| formula | space group | theory | remark | ΔH_mix relative to CrCo2 (Cmcm) and FeCo2 (Cmcm) [meV/atom] |
|---|---|---|---|---|
| monoclinic CrFe3Co8 | Cm | MEAM (force field) | doubtful: the cell and its end members may not have kept one structure | 3.841 |